Calculated properties

crystal; system; theory; remark; molecular adsorption energy (negative if bound) [eV]
clean (110) surface of molybdenum; "MoO2Cl2 adsorbed on a full inhibitor layer of butyltrihydroxysilane (bound by Si(nBu)(OH)3 → SiC4H11O3* + ½ H2; 5.2 per nm²), 1.54 nm² supercell"; r2SCAN+rVV10; "not checked against measurements; includes a rearrangement of the surface; the adsorbed precursor is ionized, so this holds only at about one per cell; the reference layer relaxed to a lower form"; -0.89
α-cristobalite SiO2(101) with 4.9 NH2 per nm²; methoxo(methyl)bis(methylcyclopentadienyl)hafnium adsorbed, 1.63 nm² cell; ωB97M-V//r2SCAN+rVV10; "not checked against measurements; the slab has a lower form; the surface is metastable, as it has a lower form"; -1.05
clean (0001) surface of ruthenium; "bis(cyclopentadienyl)dimethylhafnium adsorbed on a full inhibitor layer of acetylacetone (enol) (bound by Hacac → C5H7O2* + ½ H2; 2.5 per nm²), 1.57 nm² supercell"; r2SCAN+rVV10; not checked against measurements; -0.94
Cu2O(100) with 5.6 bridging OH per nm² (a model of copper's native oxide), carrying the product of O-H* + Mo(MeCp)(CO)2(NO) → O-Mo(CO)2(NO)* + MeCpH; H2 adsorbed, 1.43 nm² supercell; HSE06-D3(BJ)//r2SCAN+rVV10; not checked against measurements; -0.18
clean (111) surface of copper; "(tert-butylimido)tris(dimethylamido)tantalum adsorbed on a full inhibitor layer of butanethiol (bound by BuSH → C4H9S* + ½ H2; 6.1 per nm²), 1.48 nm² supercell"; optB88-vdW//r2SCAN+rVV10; not checked against measurements; -0.82
amorphous Al2O3 with 7.2 OH per nm²; "bis(tert-butylimido)bis(dimethylamido)molybdenum adsorbed on a full inhibitor layer of acetic acid (bound by AcOH + OH* → C2H3O2* + H2O; 5.4 per nm²), less one molecule per cell,, 1.11 nm² cell"; HSE06-D3(BJ)//r2SCAN+rVV10; "not checked against measurements; crowded by its periodic images; one patch of a glass that a learned potential made; the reference layer relaxed to a lower form; the slab has a lower form"; -1.20
clean (111) surface of platinum; "MoO2Cl2 adsorbed on a full inhibitor layer of butanal (bound by butanal → C4H7O* + ½ H2; 5.4 per nm²), 1.67 nm² supercell"; rev-vdW-DF2//r2SCAN+rVV10; "not checked against measurements; the reference layer relaxed to a lower form"; -0.34
bare W(110); "tetrakis(dimethylamido)hafnium adsorbed on a full inhibitor layer of (3-aminopropyl)triethoxysilane (bound by APTES → SiC7H18NO2* + C2H5O*; 1.3 per nm²), 1.48 nm² cell"; rev-vdW-DF2//r2SCAN+rVV10; "not checked against measurements; its electronic state is in doubt; the reference layer relaxed to a lower form"; -0.62
bare a-HfO₂; "tricarbonyl(trimethylenemethane)ruthenium adsorbed on a full inhibitor layer of aniline (bound by aniline → C6H6N* + H*; 1.7 per nm²), less one molecule per cell,, 1.19 nm² supercell"; HSE06-D3(BJ)//r2SCAN+rVV10; "not checked against measurements; one patch of a glass that a learned potential made; the reference layer relaxed to a lower form"; -1.14
disordered RuO₂ layer on Ru(0001), with 3.8 OH per nm² (a model of ruthenium's native oxide); "MoCl5 adsorbed on a full inhibitor layer of butanethiol (bound by BuSH + OH* → C4H9S* + H2O; 3.8 per nm²), 1.57 nm² supercell"; rev-vdW-DF2//r2SCAN+rVV10; "not checked against measurements; its electronic state is in doubt; one patch of a glass that a learned potential made; the adsorbed precursor is ionized, so this holds only at about one per cell"; -1.09
Ge(100)-(2×1), with one H on each dimer atom; aniline adsorbed, 1.28 nm² cell; r2SCAN+rVV10; not checked against measurements; -0.39
Si₀.₅Ge₀.₅(100) with Si-OH and Ge-H on every dimer, zigzagging between the two sides of the row; "MoO2Cl2 adsorbed on a full inhibitor layer of (dimethylamino)trimethylsilane (bound by SiMe3(NMe2) + H* → SiC3H9* + C2H7N; 3.3 per nm²), less one molecule per cell,, 1.22 nm² supercell"; r2SCAN+rVV10; "not checked against measurements; one random arrangement of the alloy"; -0.84
clean (0001) surface of cobalt; dicobalt hexacarbonyl tert-butylacetylene adsorbed, 1.47 nm² supercell; optB88-vdW//r2SCAN+rVV10; not checked against measurements; -4.00
bare C54-TiSi₂(001) slab; (cyclopentadienyl)trimethoxohafnium adsorbed, 1.57 nm² supercell; RPBE//r2SCAN+rVV10; "not checked against measurements; the slab has a lower form"; -1.03
hydroxylated wz-ZnO(0001) slab with a bridging OH surface density of 5.6 nm⁻²; "MoCl5 adsorbed on a full inhibitor layer of (dimethylamino)trimethylsilane (bound by SiMe3(NMe2) + H* → SiC3H9* + C2H7N; 2.8 per nm²), 1.44 nm² supercell"; HSE06-D3(BJ)//r2SCAN+rVV10; "not checked against measurements; its electronic state is in doubt; the polar slab has an unscreened field"; -0.37
Si(100)-(2×1) with one Si–OH and one Si–H per dimer and all Si–OH sites along the same edge of the row; "tetrakis(dimethylamido)hafnium adsorbed on a full inhibitor layer of (dimethylamino)trimethylsilane (bound by SiMe3(NMe2) + H* → SiC3H9* + C2H7N; 3.4 per nm²), 1.18 nm² supercell"; HSE06-D3(BJ)//r2SCAN+rVV10; not checked against measurements; -0.62
pristine (100) surface of TiN; "bis(ethylcyclopentadienyl)ruthenium adsorbed on a full inhibitor layer of phenylphosphonic acid (bound by PhPO3H2 → PC6H6O3* + ½ H2; 4.5 per nm²), 1.78 nm² supercell"; rev-vdW-DF2//r2SCAN+rVV10; "not checked against measurements; its electronic state is in doubt"; -0.67
a-Si₂N₂O surface with 1.7 NH₂ nm⁻², 3.4 OH nm⁻² and 3.4 NH nm⁻²; bis(ethylbenzene)molybdenum adsorbed, 1.18 nm² supercell; r2SCAN+rVV10; "not checked against measurements; one patch of a glass that a learned potential made; the slab has a lower form"; -0.97
a-Si₃N₄ with an areal density of 4.3 per nm² for NH₂ and 4.3 per nm² for NH; "HfCl4 adsorbed on a full inhibitor layer of pinacolborane (bound by HBpin + H* → BC6H12O2* + H2; 1.7 per nm²), less one molecule per cell,, 1.16 nm² supercell"; r2SCAN+rVV10; "not checked against measurements; one patch of a glass that a learned potential made; the slab has a lower form"; -2.05